First-principles data

Task: estimate the r2SCAN result for W on B's site in zinc-blende BP [F-43m] (charge +1, 2 unpaired electrons).
Answer: W self-force constant (same in all directions) 27.0 eV/Å²